Calculated properties

Au3Ag2 (space group P4/m)
functional: DFT-LDA
remark: doubtful: it includes the strain energy of another functional's geometry
ΔHf: -0.03 eV/atom

ZrI3 (space group P63/mcm)
functional: r²SCAN+rVV10
calculated maximum bandgap in the neighbourhood of the Fermi energy: 0.508 eV
calculated ε(lowest unoccupied) − ε(highest occupied): 0.000 eV

BaGa2O4 (space group Ama2), Ge substituting for Ga, 1 in 12
functional: DFT (PBEsol)
calculated maximum bandgap in the neighbourhood of the Fermi energy: 2.897 eV
calculated ε(lowest unoccupied) − ε(highest occupied): 0.000 eV

WPd8 (space group I4/mmm)
functional: SevenNet-0 (machine-learned potential)
remark: without LO-TO splitting
highest-frequency Γ mode without LO–TO splitting: 195 cm⁻¹

ZrVSe4 (space group P21)
functional: r2SCAN meta-GGA
mean density of states in a window of roughly ±0.4 eV centred on EF: 0.285 states/eV per atom
spin polarization near EF: 62.38 %
maximum local spin moment: 1.497 μB

KCaSbI6 (space group P312)
functional: HSE06 hybrid DFT
ΔHf: -1.20 eV/atom

Pb4STeSe2 (space group P4/mmm)
functional: HSE06 hybrid DFT
energy relative to the composition-weighted average of Pb4STe3 and Pb4SSe3 in their P4/mmm forms: 10.65 meV per atom

1T-NbTe2
functional: MVS
mean density of states in a window of roughly ±0.2 eV centred on EF: 0.606 states/eV per atom
Fermi-surface average of vF: 4.686 10⁵ m/s

Sr2Cu3O5 (space group Cmmm)
functional: MACE-MPA-0 (machine-learned potential)
ΔHf: -1.62 eV/atom

Sr3Cu2Sn4 (space group C2/m), (110) surface, 8.5 Å film
functional: r2SCAN meta-GGA
work function Φ: 3.58 eV

TiPd4Al3(11-20) surface (space group R-3m), film 8.7 angstroms in thickness
functional: HSE12
calculated bandgap: 0.00 eV

TlMnCl3(001) surface (space group Pnma), film 21.7 angstroms in thickness
functional: PBEsol+DMFT
maximum dynamically screened moment of a d shell in the paramagnetic state: 4.877 μB
max. instantaneous d moment: 4.889 μB

MgPd2Ga (space group P4/mmm), neutral vacancy on the magnesium sublattice, 32-atom simulation cell
functional: r2SCAN meta-GGA
mean density of states in a window of roughly ±0.4 eV centred on EF: 0.362 states/eV per atom

SnGe5 (space group P63mc), phosphorus-for-germanium substitution (site 4 of 5), 1 in every 40 substituted
functional: DFT (PBEsol)
remark: doubtful: the moment doesn't fit the electron count, so bands are partly filled on this k-mesh
net spin magnetization integrated over the cell: 0.742 μB
maximum local spin moment: 0.050 μB

Y3PdIn2Al3(10-10) surface (space group P-62m), film 6.2 angstroms in thickness
functional: vdW-DF3-opt2
remark: doubtful: it includes the strain energy of another functional's geometry
surface energy γ: 1.37 J m-2

LiLa2MoO6 (space group P21/c)
functional: HISS
remark: doubtful: the cell may not be fully relaxed
calculated maximum bandgap in the neighbourhood of the Fermi energy: 2.457 eV
calculated ε(lowest unoccupied) − ε(highest occupied): 2.457 eV